First-principles data

Pd$_2$Ni$_2$TiZr$_2$As$_4$ [Pm, No. 6] was studied in r2SCAN meta-GGA, where its single-crystal elastic constant C46 equals 0.1 GPa.

Within r2SCAN meta-GGA, benitoite-type TiBaSi$_3$O$_9$ is found to have a single-crystal elastic constant C11 of 196 GPa, a single-crystal elastic constant C12 of 68.8 GPa, a single-crystal elastic constant C13 of 83.5 GPa, a single-crystal elastic constant C33 of 223 GPa and a single-crystal elastic constant C44 of 59.3 GPa.

UOBr4 [I4/m] was studied in r2SCAN+rVV10, where its single-crystal elastic constant C11 equals 15.6 GPa, its single-crystal elastic constant C12 equals 11.1 GPa, its single-crystal elastic constant C13 equals 7.2 GPa, its single-crystal elastic constant C33 equals 180 GPa, its single-crystal elastic constant C44 equals 8.5 GPa and its single-crystal elastic constant C66 equals 10.1 GPa.

Within r2SCAN+rVV10, C9H16N2O3 [P-1] is found to have a single-crystal elastic constant C11 of 15.9 GPa, a single-crystal elastic constant C12 of 11.4 GPa, a single-crystal elastic constant C13 of 12.4 GPa, a single-crystal elastic constant C22 of 25.2 GPa, a single-crystal elastic constant C23 of 10.0 GPa and a single-crystal elastic constant C33 of 29.2 GPa.